[transition-state theory on optB88-vdW//r2SCAN+rVV10] amorphous SiO2 with 4.1 OH per 100 Å² of surface, (1-ethyl-1,4-cyclohexadiene)(ethylbenzene)ruthenium adsorbed on a full inhibitor layer of trimethoxy(propyl)silane (bound by Si(nPr)(OMe)3 + H* → SiC5H13O2* + CH4O; 2.8 per nm²), 1.45 nm² cell (remark: not checked against measurements; one patch of a glass that a learned potential made; the slab has a lower form; with estimated vibrations): log10 of the rate constant of molecular desorption in s⁻¹ (150 °C) = 9.1, log10 of the rate constant of molecular desorption in s⁻¹ (250 °C) = 11.0
[transition-state theory on optB88-vdW//r2SCAN+rVV10] pristine W(110), isopropoxodimethylaluminium adsorbed on a full inhibitor layer of butanethiol (bound by BuSH → C4H9S* + ½ H2; 6.1 per nm²), less one molecule per cell,, 1.48 nm² cell (remark: not checked against measurements; the reference layer relaxed to a lower form; with estimated vibrations): log10 of the rate constant of molecular desorption in s⁻¹ (150 °C) = 10.0, log10 of the rate constant of molecular desorption in s⁻¹ (250 °C) = 11.4, log10 of the rate constant of molecular desorption in s⁻¹ (350 °C) = 12.4